Computed values

the reaction Mo((CH3)3CN)(N(CH3)2)2* → Mo((CH3)3CN)(N(CH3)2)* + N(CH3)2* on Mo(110); rev-vdW-DF2; Mo-N bond length in the transition state (breaking bond): 2.35 angstrom; modulus of the imaginary harmonic frequency of the transition structure on a rigid slab: 30 1/cm; Bader charge on the adsorbate in the transition state (net): -1.16 e; zero-point energy contribution to the forward activation barrier: -0.04 eV
reaction Mo(CH3C(CH2)(CH3)N)* → Mo* + CH3C(CH2)(CH3)N* on Mo/N-terminated β-Mo2N(001); rev-vdW-DF2 (remark: the barrier may be too low, as DFT didn't follow the whole path); Mo-N bond length in the transition state (breaking bond): 2.79 angstrom; modulus of the imaginary harmonic frequency of the transition structure on a rigid slab: 102 1/cm; Bader charge on the adsorbate in the transition state (net): -0.92 e; zero-point energy contribution to the forward activation barrier: -0.01 eV
reaction Mo((CH3)3CN)2(N(CH3)2)2* → Mo((CH3)3CN)2(N(CH3)2)* + N(CH3)2* on Si-terminated hexagonal MoSi2(10-11); rev-vdW-DF2; Mo-N bond length in the transition state (breaking bond): 2.84 angstrom; modulus of the imaginary harmonic frequency of the transition structure on a rigid slab: 58 1/cm; Bader charge on the adsorbate in the transition state (net): -1.58 e; zero-point energy contribution to the forward activation barrier: -0.03 eV